First-principles data

Calculations on ordered Mo0.5W0.5Fe4 (space group Cmmm, No. 65) with PET-OMat-S (machine-learned potential) yield a transverse speed of sound in a polycrystal of 2.771 km/s and an elastic Debye temperature of 399.8 K. Calculations on beta-gallium oxide (space group C2/m, No. 12) with PET-OMat-S (machine-learned potential) yield a mean lattice thermal conductivity at 300 K of 13.92 W/(m K) and a mean lattice thermal conductivity at 300 K with a single isotope of each element of 14.05 W/(m K). In the lab, Ga2O3 (C2/m) shows a thermal conductivity of 21 W/(m K) (β).